Calculated properties

formula	system	functional	remark	result
RuH2(PF3)4* dissociation to RuH(PF3)4* + H* on the RuAl(110) surface exposing both Al and Ru	-	harmonic transition-state theory on r2SCAN+rVV10//rev-vdW-DF2	the same calculation in rev-vdW-DF2 missed its lab check on barriers; a pose with a barely broken bond is lower; an earlier saddle may be higher; the slab's lower magnetic state isn't used; further bonds break past the saddle	200 °C forward rate constant, log10(k/s⁻¹) 13.0; 300 °C forward rate constant, log10(k/s⁻¹) 13.1; 400 °C forward rate constant, log10(k/s⁻¹) 13.1
surface reaction SiCl2N(CH3)2_ads → SiClN(CH3)2_ads + Cl_ads on NiSi(010) terminated by both Ni and Si atoms (axis convention b < a < c)	-	harmonic transition-state theory on RPBE//rev-vdW-DF2	the barrier may be too low, as DFT didn't follow the whole path	200 °C forward rate constant, log10(k/s⁻¹) 8.2; 300 °C forward rate constant, log10(k/s⁻¹) 8.9; 400 °C forward rate constant, log10(k/s⁻¹) 9.4; log10 k_b (s⁻¹ per site, unit coverages) at 300 °C 1.6
step AlCl* → Al* + Cl* on the Al/Rh-terminated RhAl(110) surface with a P precoverage of 7.9 nm⁻²	1.01 nm² cell	harmonic transition-state theory on RPBE//rev-vdW-DF2	the surface itself rearranges; the layer rearranges into a lower form than its reference; the layer has a lower arrangement that the search missed; the barrier may be too high, as the path starts above the reactants' lowest state; counts from the reactant's rearranged layer; the top may be too high, as its layer is in a higher form than the reactant's; the search may have missed a lower arrangement of the layer	200 °C forward rate constant, log10(k/s⁻¹) -10.2; 300 °C forward rate constant, log10(k/s⁻¹) -6.2; 400 °C forward rate constant, log10(k/s⁻¹) -3.4
reaction HfH(cyclo[CCHCHCHCH])(Cp)* → HfH(Cp)* + cyclo[CCHCHCHCH]* on Hf/N-terminated HfN(100)	-	harmonic transition-state theory on r2SCAN+rVV10//rev-vdW-DF2	the same calculation in rev-vdW-DF2 missed its lab check on barriers; the saddle has no imaginary mode on a rigid slab	200 °C forward rate constant, log10(k/s⁻¹) -1.6; 300 °C forward rate constant, log10(k/s⁻¹) 1.0; 400 °C forward rate constant, log10(k/s⁻¹) 2.8; log10 k_b (s⁻¹ per site, unit coverages) at 300 °C 8.0